Simulation summary

Formula	Symmetry	Method	Volume per atom [Å3/atom]
MgCd2Zn3Te6	P3m1	DFT (r2SCAN)	31.6
CuAgCdSiS2Te2	C2	hybrid DFT (HSE06)	25.2